## half-monolayer (2×1) phase of O in triply coordinated sites on W(110), surface W atom (bonded to 2 O and 10 W, and to Zn of the adsorbate; 1.2 Å below the adsorbate-free surface's top heavy atom) beside the adsorbed product of the step ZnEt2 → ZnEt* + Et*, surface concentration Γ = 0.88 nm⁻²
r²SCAN ΔSCF on r²SCAN+rVV10 geometries results
remark: its lab check passed, but had no case like this; the product may have lower forms
W 4f7/2 binding energy (referenced to the Fermi level, calibrated to one measured line): 31.71 eV
ΔE_B(W 4f7/2) relative to the substrate line: 0.32 eV
initial-state W 4f7/2 chemical shift referenced to the substrate signal: 0.41 eV
W 4f7/2 final-state shift vs. the substrate line: -0.09 eV

## Al1 N1, Pd substitutional on Al, charge +1, spin 1, about C3v symmetry, nucleus: N with 3 Al at 1.88 to 1.91 Å and 1 Pd at 2.04 Å, 2.04 Å from the atom with the most spin, mean of 3 alike
DD-PBE0 on HSE06 geometries results
isotropic hyperfine parameter A_iso of ¹⁴N: 9.24 MHz
dipolar hyperfine coupling T of ¹⁴N (A∥ = A_iso + 2T): 6.84 MHz
¹⁴N nuclear quadrupole coupling constant: 3.29 MHz
Voronoi spin population of the atom: 0.337 electrons

## elementary step CHCC* → CCC* + H* on D0₂₃-type ZrAl3(110) with Al termination
harmonic transition-state theory on r²SCAN+rVV10//rev-vdW-DF2 results
remark: the same calculation in rev-vdW-DF2 missed its lab check on barriers
log10(k_1/s⁻¹), forward step, T = 200 °C: 2.3
log10(k_1/s⁻¹), forward step, T = 300 °C: 4.2
log10(k_1/s⁻¹), forward step, T = 400 °C: 5.6
lg(k_rev/s⁻¹) at 300 °C, site-normalised, unit coverages: 0.9

## amorphous-phase In2O3, O atom (neighbours In at 2.11 Å (which has 6 O), In at 2.13 Å (6 O), In at 2.20 Å (5 O), In at 2.35 Å (6 O); 2.3 Å from the defect) at an O vacancy (charge +2; the missing O was bonded to 4 In; nearest metals In at 2.1 Å, In at 2.3 Å, In at 2.6 Å, In at 2.7 Å and In at 3.3 Å)
HSE06 ΔSCF on r²SCAN geometries results
remark: not checked against measurements; a learned potential made the glass; without the cell's charged background, about 0.2 eV higher per unit of positive charge
ΔE_B(O 1s) with respect to the pristine-film O average: 0.36 eV

## Sb single atom on pristine InSe monolayer, free-standing
HSE06+rVV10 on r²SCAN+rVV10 geometries results
remark: not checked against measurements; assumes that the spin changes freely
penetration barrier through the sheet from the most stable site: 1.20 eV

## clean (10-10) surface of wurtzite ZnO, F atom (bonded to Mo; F-Mo 1.83 Å; one of 2 alike) of intact adsorbed MoF6, surface concentration Γ = 0.75 nm⁻²
HSE06 ΔSCF on r²SCAN+rVV10 geometries results
remark: its lab check passed, but had no case like this; at best metastable, as a reacted form is lower; a bond of the surface opens; less sure, as electrons probably drifted into a level that the hole pulls down
F 1s binding energy (referenced to the vacuum level of the adsorbate-free surface, calibrated to one measured line): 690.37 eV

## aqueous oxidation of the Ge-H bond of GeH2(GeH3)-H (a cluster model of germanium) by H2O2 with F⁻, 3 additional explicit water molecules, 1 M preassociated etchant, single-step oxidation
ωB97M-V/SMD//B3LYP-D4 results
remark: this method missed its lab check; the change with temperature is unreliable; B3LYP-D4 and ωB97M-V disagree, so the saddle may be misplaced; probably too high, as this functional overestimates saddles with a long O-O bond; ωB97M-V's barriers for Ge and SiGe are far above those from measured etch rates
Gibbs free energy barrier at 80 °C (largest rise from the reactants or any preceding minimum): 175.8 kJ/mol
log10 of the reaction rate per bond in 1/s from the Eyring equation at 80 °C with the preassociated etchant complex at 1 M: -13.1

## N on O's site in a stack of monoclinic HfO2(010) between Mo(110) electrodes, interface #1, 7.1 Å from the electrode's outermost atomic layer, in the monoclinic phase of HfO2, CN = 3 (Hf), 9.4×10¹³/cm²
HSE06 results
remark: one site in one model
stable charge state for E_F at the electrode Fermi level: -1 e
Bader electron transfer from the defect to the electrode: -0.26
length of the shortest bond formed by the N atom, with Hf: 1.970 Å
Bader charge of the N atom: -1.70 e

## AbbA BaaB-stacked GaSe-type Ga2SSe bilayer, upper layer S-Ga-Ga-Se and lower layer Se-Ga-Ga-S from the bottom, stacking written from the bottom layer up, anion sites capitalized
LDA results
remark: not checked against measurements
energy of the valence band top measured from the vacuum level above: -5.756 eV
CB edge position vs. top vacuum level: -3.925 eV

## low-density amorphous InGaZnO4 (4.75 g/cm³), O atom (neighbours Ga at 1.86 Å (which has 4 O), Ga at 1.87 Å (3 O), Ga at 1.94 Å (4 O); 3.0 Å from the defect) at an O vacancy with two H 3.0 Å away (charge +1; as H2; the missing O was bonded to 1 Ga and 2 Zn; the metals nearest to the vacant site are Ga at 1.8 Å, Zn at 2.6 Å, Zn at 2.8 Å, In at 3.1 Å and Ga at 3.7 Å)
LAK on r²SCAN geometries results
remark: a learned potential made the glass; the structure isn't a minimum in HSE06; this form is never the stable one in HSE06
local s spin magnetization inside the PAW sphere: 0.005 electrons
l = 1 projected spin population in the atom's PAW augmentation sphere: 0.059 electrons

## NH3* dissociation to NH2* + H* on PF3/Ir(111) with 2.9 PF3 species/nm², 1.03 nm² of surface per periodic cell
harmonic transition-state theory on r²SCAN+rVV10//rev-vdW-DF2 results
remark: the same calculation in rev-vdW-DF2 missed its lab check on clean surfaces' barriers; any barrier to entering the layer is left out
log10 of the reactive sticking coefficient at 300 °C, neglecting site blocking by the layer: -1.9

## clean Si-Co-Si trilayer-terminated CoSi2(111), surface Co atom (bonded to 7 Si, and to I of the adsorbate; 0.5 Å below the adsorbate-free surface's top heavy atom; one of 3 alike) beside intact adsorbed SiI4, surface concentration Γ = 0.91 nm⁻²
PBEsol ΔSCF on r²SCAN+rVV10 geometries results
remark: its lab check passed, but had no case like this; its calibration, in a metal, may not carry over; at best metastable, as a reacted form is lower
Co 2p3/2 binding energy (referenced to the Fermi level, calibrated to one measured line): 778.34 eV

## C [Fd-3m], S on C's site next to interstitial H, net spin 1 μB at charge 0 and 0 μB at charge -1
r²SCAN results
remark: one charge would lose its carrier to a band; such values missed their lab check
reorganisation energy λ for q = 0, starting at the q = -1 equilibrium geometry: 0.21 eV
Huang–Rhys factor on the q = 0 potential energy surface, starting from the q = -1 structure: 3.3
effective vibrational energy ħΩ of the charge 0 state along the 0/-1 configuration coordinate: 63 meV
reorganisation energy λ for q = -1, starting at the q = 0 equilibrium geometry: 0.14 eV
Huang–Rhys factor on the q = -1 potential energy surface, starting from the q = 0 structure: 2.5
effective vibrational energy ħΩ of the charge -1 state along the 0/-1 configuration coordinate: 56 meV

## a-In–Ga–Zn–O with cation ratio In:Ga:Zn = 10:1:1, In atom (with a share of the trapped electrons; neighbours O at 2.15, 2.21, 2.27, 2.36 and 2.36 Å; nearest metal In at 2.74 Å; 2.72 Å from the defect) at interstitial H (charge -1; as a hydroxyl; nearest metals Ga at 2.4 Å, In at 2.6 Å, In at 2.7 Å, In at 2.7 Å and In at 3.2 Å)
HSE06 on r²SCAN geometries results
remark: such values missed their lab check, which had only other elements; a learned potential made the glass; metals trap two of the electrons, and in HSE06 such forms are almost never as stable as charge +1; includes a lasting rearrangement of the glass
¹¹⁵In nuclear quadrupole coupling constant (C_Q): 195 MHz
quadrupolar asymmetry parameter η_Q: 0.50

## wurtzite BeO [No. 186], Au interstitial
r²SCAN results
remark: the spin is unsure; a lower state may be missing; the guest may have taken a host atom's site
number of singly occupied orbitals in the -1 charge state: 0.0

## monoclinic ZrO2 [P21/c], Ga on Zr's site next to Ga on Zr's site, charge -1, spin 1/2, about C1 symmetry
DD-PBE0 on HSE06 geometries results
remark: this charge is never the stable one
spin population summed over all Ga atoms: -0.01 electrons
spin population summed over all O atoms: 1.02 electrons
spin population summed over all Zr atoms: -0.01 electrons

## gaseous V(SMe)4, name: tetrakis(methanethiolato)vanadium
binary-encounter-Bethe (BEB) theory on Hartree-Fock orbitals with an ωB97M-V threshold results
remark: not checked against measurements; its ionization threshold is unsure
Maxwell-averaged electron ionisation rate coefficient ⟨σv⟩ at T_e = 2 eV: 1e-15 m³/s
Maxwell-averaged electron ionisation rate coefficient ⟨σv⟩ at T_e = 3 eV: 7.5e-15 m³/s
Maxwell-averaged electron ionisation rate coefficient ⟨σv⟩ at T_e = 5 eV: 4.5e-14 m³/s
Maxwell-averaged electron ionisation rate coefficient ⟨σv⟩ at T_e = 10 eV: 2.2e-13 m³/s

## monoclinic HfO2, Tc substitutional on Hf, charge state -2, total spin 1/2, approximate point group C1
r²SCAN on HSE06 geometries results
spin population summed over all Hf atoms: -0.02 electrons
spin population summed over all O atoms: 0.13 electrons
spin population summed over all Tc atoms: 0.89 electrons

## bilayer CdBr2 (antiparallel, AbC AcB stacking), stacking written from the bottom layer up, anion sites capitalized
HSE06 on r²SCAN+rVV10 geometries results
remark: not checked against measurements
calculated electronic band gap: 4.31 eV

## 2H-WSe2, vacancy on the Se sublattice, total magnetization (μB): 0 for q = 0, 1 for q = -1
r²SCAN results
remark: such values missed their lab check
reorganisation energy λ for q = 0, starting at the q = -1 equilibrium geometry: 0.11 eV
Huang–Rhys factor on the q = 0 potential energy surface, starting from the q = -1 structure: 8.0
effective vibrational energy ħΩ of the charge 0 state along the 0/-1 configuration coordinate: 14 meV
reorganisation energy λ for q = -1, starting at the q = 0 equilibrium geometry: 0.10 eV
Huang–Rhys factor on the q = -1 potential energy surface, starting from the q = 0 structure: 7.9
effective vibrational energy ħΩ of the charge -1 state along the 0/-1 configuration coordinate: 13 meV

## metathesis reaction WH2(CH3)4 + SiH4 → WH3(CH3)3 + SiH3CH3 in the gas phase
CCSD(T)//ωB97X-D3(BJ) results
remark: not checked against measurements
ΔH_rxn at 298 K: -51.7 kJ/mol

## an intermediate of the gas-phase oxidative addition RuCl2(CO)2 + CH4 → RuH(CH3)Cl2(CO)2, singlet, with both the old and the new bonds
ωB97M-V//ωB97X-D3(BJ) results
remark: not checked against measurements
enthalpy minus the summed enthalpies of the isolated reactants, all at 298 K: -25.8 kJ/mol

## Pd2Si [P-62m], Ti on Si's site, the lowest of the inequivalent sites
RPBE on r²SCAN geometries results
remark: not checked against measurements
dissolution energy of Ti with elemental bulk Ti and Si as reference states: 0.53 eV

## bare bixbyite Y2O3(111), etch step *Y + *OH + HF(g) → *Y-F + H2O(g) (HF turning OH into H2O; once the site has reacted with 1 HF), 1.94 nm² cell
RPBE//r²SCAN+rVV10 results
remark: not checked against measurements
adsorption energy E_ads before reaction (negative = exothermic): -0.76 eV
reaction energy from separated reactants to separated products: -0.62 eV
final-state energy relative to the separated reactants (products still adsorbed): -1.02 eV
energy required to desorb the volatile reaction product: 0.41 eV

## non-crystalline In-Zn oxide of metal composition In:Zn = 2:1, In atom (bonded to 5 O at 2.04 to 2.17 Å) (the lower in coupling of 2 such), pristine structure from quench run 6
r²SCAN results
remark: such values missed their lab check, which had only other elements; a learned potential made the glass
¹¹⁵In nuclear quadrupole coupling constant (C_Q): -193 MHz
quadrupolar asymmetry parameter η_Q: 0.81

## m-HfO2(001)/a-SiO2 heterostructure, O vacancy (charge 0; 2.0 Å into the amorphous SiO2 from the interface; nearest its centre are Si at 1.4 Å, Si at 1.6 Å and O at 2.3 Å) in a stack
PBEsol on HSE06 geometries results
remark: atoms' shifts narrowly missed their lab check; one small model of the interface
initial-state Si 2p binding energy shift due to the defect, for a single atom 1.4 Å from the defect centre: -0.49 eV
initial-state Si 2p binding energy shift due to the defect, for a single atom 1.6 Å from the defect centre: -0.49 eV
defect-induced initial-state O 1s binding-energy shift for one atom 2.3 Å from the defect center (lower-valued of 2 site types at that distance): -0.49 eV
defect-induced ΔE_B(O 1s) (initial state, one atom 2.3 Å from the defect center, higher of 2 distinct values there): -0.37 eV
initial-state O 1s binding energy shift due to the defect, for a single atom 2.4 Å from the defect centre: -0.14 eV
defect-induced initial-state O 1s binding-energy shift for one atom 2.6 Å from the defect center (lower-valued of 2 site types at that distance): -0.15 eV

## a-In–Ga–Zn–O with cation ratio In:Ga:Zn = 1:4:1, O atom (bonded to 3 Ga at 1.81 to 1.91 Å), pristine structure from quench run 8
r²SCAN results
remark: such values missed their lab check; a learned potential made the glass
¹⁷O C_Q: 5.17 MHz
quadrupolar asymmetry parameter η_Q: 0.20

## Ni, substitutional Sb
RPBE results
remark: this method missed its lab check
principal value of the isotropic elastic dipole tensor, P (positive = expansive): 9.9 eV

## c-BN, C–Mg complex (C_B–Mg_B), charge -2, atom: Mg with 4 N at 1.81 to 1.85 Å, part of the defect
PBEsol ΔSCF on r²SCAN geometries results
remark: such values missed their lab check, which had only other elements; the frozen core may make Mg's shifts 10 to 20% too large
Mg 2p BE shift referenced to the magnesium-on-boron defect with charge -1: -0.29 eV

## gas-phase dissociative ionization e⁻ + PdCp(NH2) → Pd(NH2)⁺ + Cp + 2 e⁻
CCSD(T)//ωB97X-D3(BJ) results
remark: not checked against measurements; a large triples correction
0 K thermochemical threshold energy: 10.45 eV

## pristine cobalt (0001) substrate, surface Co atom (bonded to H and 9 Co, and to C of the adsorbate; level with the adsorbate-free surface's top heavy atom) beside intact adsorbed CoCp2, surface concentration Γ = 1.19 nm⁻²
r²SCAN ΔSCF on r²SCAN+rVV10 geometries results
remark: its lab check passed, but had no case like this; partly dissociated, with a bond stretched by over 18%; its calibration, in a metal, may not carry over; at best metastable, as a reacted form is lower; about the mean of a spin-split line
Co 2p3/2 binding energy (referenced to the Fermi level, calibrated to one measured line): 778.33 eV

## Ta-decorated Σ3(111)/[1-10] coherent twin GB in fcc-Rh, substitutional solute on the Rh site, 5.33 atoms nm⁻²
PBEsol + Landauer transport results
remark: the same calculation in r2SCAN missed its lab check on pure metals' clean boundaries; may not be converged
segregation-induced change in GB specific resistance: 0.252 fΩ m²
areal resistance: 0.330 fΩ m²
mean electron reflectivity: 42.1 %
conductance per area from the Landauer formula: 1.276 ×10¹⁵ S/m²